Simulation summary

- Ir1 Mo2 O6 (P-3m1), P = 10 GPa: SCAN (remark: not the ground state) net spin moment 0.43 Bohr magnetons per atom
- Cu4 Mn1 S5 (I-4), (001) in-plane biaxial strain of +1%: hybrid DFT (HSE06) net spin moment 0.10 Bohr magnetons per atom